DFT results

Task: estimate the r2SCAN on r2SCAN+rVV10 geometries result for a Cl atom (in Cl4Si2; bonded to Si, and to Ru of the surface; Cl-Si 2.13 Å, Cl-surface Ru 2.55 Å) of reacted Si2Cl6 (split into Cl4Si2 (on O and Ru) and 2 × Cl (on Ru)) on Ru(0001), with a quarter layer of O in hcp hollows (2×2) (coverage 0.99 per nm²) (remark: other products may be lower).
Answer: Cl Bader charge (ground state) -0.68 e, Bader atomic charge q(Cl) in the core-hole final state, hole charge counted -0.08 e and number of electrons gained by the adsorbate on core-hole formation from Bader analysis, which overestimates the charge transfer 0.59

Task: estimate the transition-state theory on ωB97M-V//r2SCAN+rVV10 result for the reaction [C5H9O2]* + Ru(tmm)(CO)3 → [C5H9O2]Ru(tmm)(CO)2* + CO (Ru(tmm)(CO)3 = tricarbonyl(trimethylenemethane)ruthenium) at a full inhibitor layer of pivalic acid (bound by tBuCOOH + OH* → C5H9O2* + H2O; 2.8 per nm²) on amorphous SiO2 with 4.1 OH per nm² (1.45 nm² cell, gas at 10 Pa) (remark: not checked against measurements; an unconfirmed saddle; one patch of a glass that a learned potential made; the slab has a lower form; with estimated vibrations).
Answer: log10 of the site-normalized net reaction rate in s⁻¹ at 150 °C, with competing channels neglected -17.3, log10 of the site-normalized net reaction rate in s⁻¹ at 250 °C, with competing channels neglected -14.3 and log10 of the site-normalized net reaction rate in s⁻¹ at 350 °C, with competing channels neglected -12.3

Q: What does HISS give for a N interstitial in baddeleyite-type HfO₂ (M_tot = 1 μ_B at q = -2, M_tot = 0 μ_B at q = -3) (remark: one charge is never the lowest (negative U); the same atoms are lower as another defect; the host also self-traps holes; such values missed their lab check)?
A: The vertical luminescence energy for valence-band hole capture, initial defect charge -3 is 1.75 eV and the vertical valence-band-to-defect transition energy, initial charge -2 is 5.68 eV.

Q: What does r2SCAN give for an O atom (bonded to 2 In and 1 Ga; 3.49 Å from the defect) at interstitial H (charge +1; as a hydroxyl; nearest metals Zn at 2.5 Å, Zn at 2.5 Å, In at 2.6 Å, In at 2.8 Å and In at 3.1 Å) in amorphous InGaZnO4 (remark: such values missed their lab check; a learned potential made the glass; includes a lasting rearrangement of the glass)?
A: The ¹⁷O NMR quadrupolar coupling parameter C_Q is 6.15 MHz and the asymmetry η_Q of the quadrupole coupling tensor is 0.55.

Q: What does rev-vdW-DF2//r2SCAN+rVV10 give for the etch step (*Si)3Si• + SF4(g) → (*Si)3SiF + SF3(g) (the dangling bond taking F from SF4) on Si(111), with one H on each top Si atom (1.15 nm² cell) (remark: not checked against measurements; a structure isn't fully relaxed)?
A: The reaction energy from separated reactants to separated products is -1.74 eV and the desorption energy E_des of the volatile product is 0.23 eV.

Task: estimate the transition-state theory on optB88-vdW//r2SCAN+rVV10 result for Mo(CO)6 adsorbed on a full inhibitor layer of 1-octanethiol (bound by OctSH → C8H17S* + ½ H2; 5.9 per nm²), less one molecule per cell, on bare molybdenum(110) (in-plane cell area 1.54 nm²) (remark: not checked against measurements; the reference layer relaxed to a lower form; with estimated vibrations).
Answer: log10(k_des/s⁻¹) for molecular desorption at 150 °C 12.1 and log10(k_des/s⁻¹) for molecular desorption at 250 °C 12.9

Task: estimate the r2SCAN result for a Zn atom (bonded to 4 O; 2.52 Å from the defect) at interstitial H (charge +1; as a hydroxyl; nearest metals Zn at 2.2 Å, Zn at 2.5 Å, In at 2.6 Å, In at 2.7 Å and Ga at 2.9 Å) in amorphous In-Ga-Zn-O (In:Ga:Zn = 5:1:6) (remark: such values missed their lab check; a learned potential made the glass).
Answer: nuclear quadrupole coupling constant C_Q of ⁶⁷Zn 29.2 MHz and asymmetry η_Q of the quadrupole coupling tensor 0.53

Task: estimate the rev-vdW-DF2 result for the reaction CC(CF3)O* → CF3CO* + C* on Rh(111) (remark: not checked against measurements).
Answer: reaction energy for separately adsorbed reactants and products -0.10 eV